Task: estimate the r²SCAN result for a freestanding (110) thin film (t = 1.19 nm) of ScAl (No. 221) (5-atomic-layer-thick film) (remark: not checked against measurements).
Answer: excess energy over the bulk crystal (0 K) 0.278 eV/atom and excess energy per nominal surface area (0 K) 1.39 J/m²

Q: What does PBEsol on rescaled r2SCAN geometries give for a free-standing 0.95 nm diameter [001] nanowire of TiSi2 (Cmcm) (18 atoms per repeat, as Ti6Si12) (remark: not checked against measurements)?
A: The excess energy over the bulk crystal (0 K) is 0.907 eV/atom and the excess energy per nominal surface area (0 K) is 2.48 J/m².

Task: estimate the RPBE on rescaled r2SCAN geometries result for a free-standing 0.36 nm thick (110) film of Al2Sc (Fd-3m) (3 atomic layers, both faces Al-terminated) (remark: not checked against measurements).
Answer: excess energy over the bulk crystal (0 K, surplus atoms referred to Al metal) 0.824 eV/atom and excess energy per nominal surface area (0 K, surplus atoms referred to Al metal) 1.28 J/m²

Task: estimate the r²SCAN result for a freestanding NW (wire axis ∥ [100], D = 0.45 nm) of ditantalum silicide (Ta2Si) (No. 140) (6 atoms per unit cell, composition Ta4Si2) (remark: not checked against measurements).
Answer: excess energy over the bulk crystal (0 K) 2.550 eV/atom and excess energy per nominal surface area (0 K) 2.84 J/m²

Task: estimate the PBEsol on rescaled r2SCAN geometries result for a free-standing 0.56 nm diameter [110] nanowire of OsSi (Pm-3m) (8 atoms per repeat, as Os4Si4) (remark: not checked against measurements).
Answer: excess energy over the bulk crystal (0 K) 1.616 eV/atom and excess energy per nominal surface area (0 K) 2.85 J/m²

Q: What does PBEsol on rescaled r2SCAN geometries give for a freestanding (100) thin film (t = 3.08 nm) of tantalum nitride (TaN) (No. 225) (14-atomic-layer-thick film) (remark: not checked against measurements; partly reconstructed from the ideal cut)?
A: The excess energy over the bulk crystal (0 K) is 0.016 eV/atom and the excess energy per nominal surface area (0 K) is 0.38 J/m².

Task: estimate the r²SCAN result for a freestanding NW (wire axis ∥ [100], D = 0.61 nm) of Ru2Si (No. 62) (12 atoms per unit cell, composition Ru8Si4) (remark: not checked against measurements; magnetic here, unlike the bulk, perhaps spuriously).
Answer: excess energy over the bulk crystal (0 K) 1.453 eV/atom and excess energy per nominal surface area (0 K) 2.75 J/m²